r2SCAN+rVV10 run on YCuS2(100) [Pnma] grown on BiVO4(11-1) [C2/c] finished: work per unit area to separate the interface into two free surfaces = 0.755 J m⁻², shortest nearest-neighbor distance across the interface = 2.27 angstrom, interface dipole = 2.12 eV
r2SCAN+rVV10 run on P63/mmc NbSe2(0001) on Cc Cu2SnS3(010) finished: shortest nearest-neighbor distance across the interface = 2.85 angstrom, interface dipole = 0.678 eV
r2SCAN+rVV10 run on LaB6(111) [Pm-3m] grown on AlAs(110) [F-43m] (remark: this method failed a lab check: work of separation) finished: work per unit area to separate the interface into two free surfaces = 0.855 J m⁻²
r2SCAN+rVV10 run on F-43m ZnS(110) on R-3m Bi2Te2Se(0001) finished: work per unit area to separate the interface into two free surfaces = 0.255 J m⁻², shortest nearest-neighbor distance across the interface = 3.30 angstrom, interface dipole = 0.297 eV
r2SCAN+rVV10 with HSE06 band edges run on ZnF2(110) [P4_2/mnm] deposited on ScVO4(101) [I4_1/amd], coincidence cell 3 finished: valence band offset (ZnF2 relative to ScVO4) = -2.07 eV, conduction band offset (ZnF2 relative to ScVO4) = -0.0530 eV
r2SCAN+rVV10 with HSE06 band edges run on Fd-3m SrPd2(110) on I-42d CuBSe2(101) (remark: this method failed a lab check: a barrier's change between two metals on one substrate) finished: Schottky barrier height for electrons = 1.49 eV, Schottky barrier height for holes = 0.852 eV
r2SCAN+rVV10 run on Hf5Te4(110) [I4/m] grown on InSe(0001) [P-6m2] finished: shortest nearest-neighbor distance across the interface = 2.84 angstrom, interface dipole = -0.741 eV
HSE06 with spin–orbit coupling run on GaSb/InP0.4375Sb0.5625 on GaSb(001) finished: conduction band offset (InP0.4375Sb0.5625 relative to GaSb) = -0.405 eV, valence band offset (GaSb relative to InP0.4375Sb0.5625) = 0.192 eV, computed energy gap of GaSb = 0.589 eV, computed energy gap of InP0.4375Sb0.5625 = 0.376 eV
r2SCAN+rVV10 run on Pnma Sb2S3(100) on I41/a BaWO4(001) finished: work per unit area to separate the interface into two free surfaces = 0.285 J m⁻², shortest nearest-neighbor distance across the interface = 2.77 angstrom, interface dipole = 0.170 eV
HSE06 with spin–orbit coupling run on junction between CdSe and AlAs1−xSbx (x = 0.6875) (substrate: InAs(110)) (remark: this method failed a lab check: barrier for electrons) finished: conduction band offset (AlAs0.3125Sb0.6875 relative to CdSe) = 1.18 eV
r2SCAN+rVV10 run on ScAl3(100) [Pm-3m] grown on CuAlO2(01-12) [R-3m] finished: shortest nearest-neighbor distance across the interface = 1.84 angstrom, interface dipole = 0.442 eV
r2SCAN+rVV10 with HSE06 band edges run on P63/mmc Re(10-11) on P42/mbc SeO2(100) (remark: this method failed a lab check: a barrier's change between two metals on one substrate) finished: Schottky barrier height for electrons = 1.98 eV, Schottky barrier height for holes = 3.03 eV
r2SCAN+rVV10 run on SrMoO4(001) [I4_1/a] grown on BaTe(100) [Fm-3m] finished: work per unit area to separate the interface into two free surfaces = 0.431 J m⁻², shortest nearest-neighbor distance across the interface = 2.79 angstrom, interface dipole = -0.256 eV
r2SCAN+rVV10 with HSE06 band edges run on Fm-3m Cu(110) on P-4m2 InGaAs2(100) [zincblende (110)] (remark: this method failed a lab check: a barrier's change between two metals on one substrate) finished: Schottky barrier height for electrons = 0.113 eV, Schottky barrier height for holes = 0.446 eV
r2SCAN+rVV10 with HSE06 band edges run on F-43m InP(110) on R-3m NaYS2(10-14) finished: valence band offset (InP relative to NaYS2) = 1.17 eV, conduction band offset (InP relative to NaYS2) = -0.632 eV
r2SCAN+rVV10 run on F-43m SiGe(110) on Fm-3m CaS(100) finished: work per unit area to separate the interface into two free surfaces = 0.472 J m⁻², shortest nearest-neighbor distance across the interface = 2.29 angstrom, interface dipole = 2.17 eV
HSE06 with r2SCAN's spin-orbit shift run on bilayer with antimonene on top of ZnPS3 finished: computed energy gap of ZnPS3 = 3.43 eV, computed energy gap of antimonene = 1.47 eV
r2SCAN+rVV10 run on I41/amd Mo2N(101) on Fm-3m Cu(100), fit 4 finished: work per unit area to separate the interface into two free surfaces = 3.83 J m⁻², shortest nearest-neighbor distance across the interface = 2.44 angstrom, work function of Mo2N minus that of Cu = -0.846 eV
r2SCAN+rVV10 run on Y2BiO2(101) [I4/mmm] grown on Ar(100) [Fm-3m] finished: shortest nearest-neighbor distance across the interface = 3.17 angstrom, interface dipole = 0.540 eV
r2SCAN+rVV10 run on Fe3Si(111) [Fm-3m] grown on Si3N4(0001) [P6_3/m], coincidence cell 2 (remark: this method failed a lab check: work of separation) finished: work per unit area to separate the interface into two free surfaces = 3.71 J m⁻²
r2SCAN+rVV10 run on PdTe(10-10) [P6_3/mmc] grown on MoO2(100) [P4_2/mnm], coincidence cell 2 finished: work per unit area to separate the interface into two free surfaces = 0.294 J m⁻², shortest nearest-neighbor distance across the interface = 2.79 angstrom, work function of PdTe minus that of MoO2 = -1.16 eV
r2SCAN+rVV10 run on Ge2Sb2Te5(0001) [P-3m1] grown on HfS3(001) [P2_1/m] finished: work per unit area to separate the interface into two free surfaces = 0.314 J m⁻², shortest nearest-neighbor distance across the interface = 3.73 angstrom, interface dipole = -0.339 eV
r2SCAN+rVV10 with HSE06 band edges run on P21/c Sr2B2O5(100) on I-42d CuInS2(101) finished: valence band offset (Sr2B2O5 relative to CuInS2) = -2.08 eV, conduction band offset (Sr2B2O5 relative to CuInS2) = 2.90 eV
r2SCAN+rVV10 run on I41/amd YSi2(101) on Pnma Tl2BeF4(001) (remark: this method failed a lab check: work of separation) finished: work per unit area to separate the interface into two free surfaces = 1.17 J m⁻²